1. wolframite-type scandium tantalate [P2/c, #13]: r2SCAN+rVV10 electron DOS mass 5.43 m0, lightest principal electron mass 2.02 m0, maximum directional electron effective mass 2.77 m0, energy of the next band above the CBM at the same k-point, relative to the CBM 0.02 eV, DOS effective mass md* for holes 7.746 m0, lowest hole effective mass in any crystal direction 2.583 m0